formula; symmetry; system; theory; remark; result
CuZr2O5; P-1; -; DFT (r2SCAN); -; magnetization M 0.00 μB/atom
Sr₃Y₂Sb₄; No. 1; -; DFT (r2SCAN); -; computed smallest direct band-gap energy Eg,dir 0.81 eV
TlLaCu₆O₈; No. 225; -; r2SCAN+U; -; atomic volume 13.2 Å3/atom
NiSbAs; No. 61; -; DFT (r2SCAN); -; atomic volume 18.4 Å3/atom
CrMoF7; P21; -; r2SCAN+U+rVV10; -; ΔEf -2.84 eV atom⁻¹
SnSiO₄; No. 60; -; DFT (r2SCAN); -; atomic volume 9.8 Å3/atom
Tl2MoSe4; Pma2; -; DFT (r2SCAN); -; "theoretical density 7.52 g/cm3; energy above the lowest-energy combination of other phases 60 meV atom⁻¹; E_coh per atom 3.32 eV atom⁻¹; density of states at the Fermi level 0.29 per eV per atom"
InThMo₂N₅; No. 2; -; DFT (r2SCAN); -; atomic volume 13.0 Å3/atom
Mn₃CoSb₅; No. 186; -; r2SCAN+rVV10; -; ΔEf -0.11 eV atom⁻¹
LiBe₄H₄(BH₄)₅(101) slab; No. 82; -; DFT (r2SCAN); perhaps lowered by a distortion; surface energy per unit area 0.24 J/m2
Zn3ZrS5; C2/m; -; r2SCAN+rVV10; -; atomic volume 20.9 Å3/atom
BiScSnO₅; No. 15; -; r2SCAN+rVV10; -; ΔEf -2.31 eV atom⁻¹
SrCuScF₆; No. 2; -; DFT (r2SCAN); -; "theoretical density 4.09 g/cm3; energy above the lowest-energy combination of other phases 89 meV atom⁻¹; E_coh per atom 5.20 eV atom⁻¹"
TiO2; P-31m; -; r2SCAN+U; -; magnetization M 0.00 μB/atom
Zr₃Ta₃Si₂B(20-21) slab; No. 189; -; DFT (r2SCAN); -; surface energy per unit area 2.46 J/m2
Ca₅P₃(10-12) slab; No. 193; -; r2SCAN+rVV10; -; vacuum work function 2.93 eV
ScWCu₂C; No. 166; -; DFT (r2SCAN); -; atomic volume 12.9 Å3/atom
SrSnSe₂; No. 123; -; r2SCAN+rVV10; -; "theoretical density 5.27 g/cm3; energy above the lowest-energy combination of other phases 29 meV atom⁻¹; E_coh per atom 4.11 eV atom⁻¹"
SrOs₂O₆; No. 155; -; DFT (r2SCAN); -; "modulus of rigidity 85 GPa; E-modulus 221 GPa"
Li₂Ba₂O₃; No. 139; -; DFT (r2SCAN); -; r2SCAN high-frequency relative permittivity 3.66
HfZnP; P3m1; -; r2SCAN+rVV10; -; ΔEf -0.92 eV atom⁻¹
As₆F₆; No. 166; -; r2SCAN+rVV10; -; ΔEf -1.26 eV atom⁻¹
CaGe₂As₂; No. 166; -; DFT (r2SCAN); -; atomic volume 22.5 Å3/atom
CaMgBe₄P₄; No. 164; -; hybrid DFT (HSE06); -; computed band gap Eg 1.29 eV
Zn₃MnVN₄; No. 8; -; DFT (r2SCAN); -; "theoretical density 5.70 g/cm3; energy above the lowest-energy combination of other phases 70 meV atom⁻¹; E_coh per atom 3.95 eV atom⁻¹; density of states at the Fermi level 0.10 per eV per atom"
CuBeTiPN4; I-4; (110) surface; DFT (r2SCAN); -; surface energy per unit area 2.52 J/m2
CuPd₂F₆; No. 14; -; r2SCAN+rVV10; -; ΔEf -1.54 eV atom⁻¹
SrMo₂O₄; No. 123; -; DFT (r2SCAN); -; atomic volume 12.3 Å3/atom
Y₂Mn₃Ge; No. 166; -; DFT (r2SCAN); -; atomic volume 19.7 Å3/atom
YAg₃PdO₄; No. 12; -; DFT (r2SCAN); -; "theoretical density 7.06 g/cm3; energy above the lowest-energy combination of other phases 107 meV atom⁻¹; E_coh per atom 4.37 eV atom⁻¹"
WMo; No. 65; -; DFT (r2SCAN); -; magnetization M 0.00 μB/atom
Sr2RhSe3F; P21/c; -; DFT (r2SCAN); -; atomic volume 23.7 Å3/atom